Computed values

When KFe2O4 (space group I-4) is calculated with r2SCAN+U, the crystal density is 3.15 g/cc and the energy relative to competing phases is 133 meV/atom.

We ran HSE06 on AcCl2F (space group C2/m) and found that its calculated E_gap is 6.2 eV.

When SrSnF4 (space group P4/nmm) is calculated with r2SCAN+rVV10, the crystal density is 5.10 g/cc, the energy relative to competing phases is 15 meV/atom and the cohesive energy of the solid is 4.85 eV per atom.

When ZrAuRbTe3 (space group P2_1/m) is calculated with HSE06, the calculated Eg (direct) is 0.60 eV.